Computed values

According to PET-MAD-S 1.6 (machine-learned potential), Cs₂LiWF₆ (Fm3̄m) has a cell volume per atom of 15.9 Å³/atom.
At the LDA level, NaBiHf₂O₆ (R3) (+2% strain applied along the [112̄0] axis) shows a calculated electronic band gap of 3.19 eV.
According to HSE12s, GeSb₂Te₄ (GST124) (R3m) (under biaxial strain of +2% in the (0001) plane, other dimensions fixed) has a calculated electronic band gap of 0.38 eV.
At the HISS level, In₄BP₄As (I4̄m2) (external pressure of 1 GPa) shows a calculated electronic band gap of 1.10 eV.
According to r²SCAN, Co₂PdPt₅ (I4/mmm) (+2.4% strain along the [001] axis, no transverse cell relaxation) has a calculated electronic band gap of 0.00 eV.
At the PBE0 level, Na₃AgBr₃I (Pm3̄m) shows a K_0 of 23 GPa.
According to PBEsol, Mo₆AlSi (Pm3̄) has an electronic density of states near the Fermi level (within about 0.2 eV) of 0.492 states/eV per atom.
According to mTASK, MgIn₂Se₄ (magnesium indium selenide) (R3̄m) has a calculated electronic band gap of 1.89 eV.
According to r²SCAN, KLi₂SbS₄ (I4̄2m) (+1.5% [110]/[001] shear strain) has a wavenumber of the lowest-lying optical phonon at the Brillouin zone centre (negative if imaginary) of 89.33 cm⁻¹, an average high-frequency dielectric constant of 4.118 and a polarization-averaged long-wavelength refractive index of 2.029.
According to r²SCAN, RbSc₂F₇ (Cmmm) (remark: doubtful) has a hole conductivity effective mass (directional harmonic mean) of 4.572 m_e.
At the PBEsol level, ordered Ge₀.₆₂₅Si₀.₃₇₅ (P4̄m2) shows a wavenumber of the lowest-lying optical phonon at the Brillouin zone centre (negative if imaginary) of 68.53 cm⁻¹, an orientation-averaged phonon thermal conductivity at 300 K of 33.05 W m⁻¹ K⁻¹, a κ_ph(300 K) perpendicular to the c axis of 36.37 W m⁻¹ K⁻¹, a c-axis κ_lat at 300 K of 26.39 W m⁻¹ K⁻¹ and an orientation-averaged phonon thermal conductivity at 300 K for isotopically pure material of 36.08 W m⁻¹ K⁻¹.
At the LDA level, MgAg₂Al₂ (C2/m) (+3.6% equibiaxial strain in (001)) shows an electronic density of states near the Fermi level (within about 0.2 eV) of 0.237 states/eV per atom and an avg. in-plane stress (+ = tension) of 4.225 GPa.
At the r²SCAN level, Ca₂Ag₃Sn (R3̄m) shows an E_f of -0.36 eV per atom.
According to PBEsol, Ag3NbS2TeSe (Cm) (+1% biaxial strain in the (001) plane) has a cell volume per atom of 28.0 Å³/atom.
At the PBEsol level, K₂Mg₂SbP (P4mm) ((1,1) superlattice) shows a Debye temperature (elastic) of 277.2 K.
At the PBEsol level, SrGaBS₄ (P4/nbm) shows an electron effective mass m* of 0.48 m_e.
According to r²SCAN, Ti3WN2 (Imma) (remark: without LO-TO splitting) has a highest phonon wavenumber at q = 0 (without LO–TO splitting) of 680 cm⁻¹.
At the PBEsol level, ZrTiCSe (R3m) shows a K_0 of 171 GPa.
According to r2SCAN+SOC, BaAgSi (P6₃/mmc) (lattice parameters set to BaCuSi values) has an electronic density of states near the Fermi level (within about 0.2 eV) of 0.546 states/eV per atom.
According to PBEsol, NaLa₂NbO₆ (R3) has a hole conductivity effective mass (directional harmonic mean) of 2.342 m_e, a Hill-averaged shear modulus G_H of 44.98 GPa, a Young's modulus (Voigt–Reuss–Hill average) of 110.8 GPa, an elastic stiffness constant C11 of 177.7 GPa, an elastic stiffness constant C12 of 79.47 GPa and an elastic stiffness constant C13 of 28.79 GPa.
At the PET-OMat-S (machine-learned potential) level, GaAl₃As₃Sb (R3m) shows a cell volume per atom of 25.2 Å³/atom.
According to PBEsol, EuGe2-type barium disilicide (+1.8% [0001]/[11̄00] shear strain) has an electronic density of states near the Fermi level (within about 0.2 eV) of 0.378 states/eV per atom, a mean magnitude of the group velocity on the Fermi surface of 5.736 10⁵ m/s, a free-carrier plasma energy averaged over all directions of 4.110 eV, a direction-averaged ρλ of 20.10 10⁻¹⁶ Ω m², a strain energy of 1.301 meV atom⁻¹ and a stress in shear of 0.957 GPa.
According to PBEsol, Cu₂GaBSe₄ (I4̄) has a hole conductivity effective mass (directional harmonic mean) of 0.368 m_e, a Hill-averaged shear modulus G_H of 38.75 GPa, a Young's modulus (Voigt–Reuss–Hill average) of 100.6 GPa, a max. Γ phonon freq. (computed cell) of 540.6 cm⁻¹, an excess enthalpy over a mechanical mixture of I4̄2d CuGaSe₂ and I4̄2d CuBSe₂ of 10.19 meV atom⁻¹ and a Poisson's ratio (Voigt–Reuss–Hill average) of 0.298.
According to GFN1-xTB (tight binding), In₄NPAs₂ (P4̄2m) has a wavenumber of the lowest-lying optical phonon at the Brillouin zone centre (negative if imaginary) of 19.81 cm⁻¹.
According to PBEsol, V₂O₃ (vanadium sesquioxide) (Immm) has a λ_e-ph of 0.440 and a mean free path l_e of conduction electrons at 300 K of 3.523 nm.
At the PET-OMAD-S (machine-learned potential) level, ordered AlP₀.₂₅As₀.₇₅ (I4̄2m) shows a cell volume per atom of 22.2 Å³/atom.
According to r2SCAN+SOC, ZrTi₄MoN₆ (P3m1) has an electronic density of states near the Fermi level (within about 0.4 eV) of 0.451 states/eV per atom.
At the r²SCAN level, NiAg₂ (I4/mmm) shows a cell volume per atom of 14.9 Å³/atom.
According to rVV10, GeAs₄STe₆ (P3̄m1) has a wavenumber of the lowest-lying optical phonon at the Brillouin zone centre (negative if imaginary) of -57.39 cm⁻¹.
According to PBEsol, TeO₂ (tellurium dioxide) (Fdd2) (remark: doubtful: it relaxed to a cell whose proportions differ from the given one's by over 8%) has a wavenumber of the lowest-lying optical phonon at the Brillouin zone centre (negative if imaginary) of 139.4 cm⁻¹.
According to PET-MAD-S 1.6 (machine-learned potential), CsCdTlF₄ (I4mm) has a wavenumber of the lowest-lying optical phonon at the Brillouin zone centre (negative if imaginary) of -52.87 cm⁻¹.
At the r²SCAN level, Ba2SnPb3O6 (P1) shows an average high-frequency dielectric constant of 5.105 and a polarization-averaged long-wavelength refractive index of 2.259.